First-principles data

DFT-HSE06 run on germanium, Ge vacancy adjacent to the F interstitial, at the measured lattice, charge -1, spin 1, about Cs symmetry, nucleus: Ge with 4 Ge at 2.45 to 2.53 Å, 4.39 Å from the atom with the most spin, mean of 2 alike (remark: the ground state is unsure; probably depends on the cell's size; the isotropic part lacks core polarization) finished: principal ⁷³Ge hyperfine value (smallest in size) = -14.6 MHz, principal ⁷³Ge hyperfine value (middle in size) = -15.0 MHz, principal ⁷³Ge hyperfine value (largest in size) = -18.4 MHz